First-principles data

When the (111̄) facet of NaLaScSbO₆ (Pc, monoclinic) is calculated with r²SCAN, the E_surf is 1.26 J/m^2.

We ran r²SCAN on the (101) facet of Sc₃IrSi₃ (Pnma, orthorhombic) and found that its electron work function is 3.62 eV.